DFT results

Within LDA, tetragonal BiSb3O4Br4 (space group I4mm) is found to have a CBM effective mass of 0.44 m₀.
spinel hafnium(IV) nitride was studied in BLYP, where its CBM effective mass equals 0.28 m₀.
Within PBE+D3(BJ), InGaSe2 (space group R3m) is found to have a CBM effective mass of 0.07 m₀.
GaAl4P4As (space group R3m) was studied in r²SCAN, where its CBM effective mass equals 0.33 m₀.